Crystal	System	Functional	Remark	Vertical IE [eV]	AIE [eV]
gaseous MgCp(OtBu)	name: (tert-butoxo)(cyclopentadienyl)magnesium	ωB97M-V//ωB97X-D3(BJ)	not checked against measurements	8.78	8.38
gaseous Cr(CO)5(PF3)	name: pentacarbonyl(trifluorophosphine)chromium	PBE0-D3(BJ)//ωB97X-D3(BJ)	not checked against measurements; the double hybrid and the other functionals disagree	8.71	8.29